Relaxed structures from a DFT study of the gas-phase ligand exchange TaH2Cl3 + BH3 → TaH3Cl2 + BH2Cl

They can include metastable forms and fragments. Learned potentials proposed many of the starting structures.

The reactants' complex (1 B, 3 Cl, 5 H and 1 Ta atoms, singlet), relaxed in ωB97X-D3(BJ):
10
pbc="F F F"
Ta 0.748 -0.288 -0.096
Cl 2.66 -1.057 -1.129
Cl 0.456 -2.282 0.998
Cl 1.888 1.447 0.878
H -0.507 1.223 -0.427
H 0.314 -0.177 -1.769
B -1.294 0.503 0.255
H -0.665 0.301 1.32
H -2.399 0.926 0.333
H -1.201 -0.597 -0.363

An intermediate (1 B, 3 Cl, 5 H and 1 Ta atoms, singlet), relaxed in ωB97X-D3(BJ):
10
pbc="F F F"
Ta 0.697 -0.386 0.338
Cl -0.717 -0.473 -1.845
Cl 0.755 0.724 2.336
Cl 2.518 -1.718 0.668
H 1.636 0.291 -0.962
H -0.18 -1.888 0.305
B -1.184 0.717 -0.47
H -2.132 1.41 -0.642
H -0.11 1.363 -0.272
H -1.283 -0.04 0.544
